Computed values

Crystal, Symmetry, Functional, Remark, Hole mass (harmonic mean over directions) [m_e]
BaCaSn₂O₆, "Fm3̄m, No. 225", LDA, doubtful, 1.009